## Cr4ZrN5 (space group I4/m)
DFT-PBEsol results
density: 6.63 g/cm³
energy above competing phases: 172 meV/atom
states at Fermi level: 0.21 per eV per atom

## Hg2GeTe4 (space group I-4), Cu interstitial defect
r2SCAN+rVV10 results
volume that one added Cu atom takes up: 19.6 Å³
change of the cell's net moment with one Cu atom added: 0.00 μB

## W2TeSe3 (space group R3m), (01-18) surface
DFT (r2SCAN) results
remark: may be polar
surface energy: 0.40 J/m2

## Mo4N5 (space group P63mc)
DFT (r2SCAN) results
volume: 9.8 Å³/atom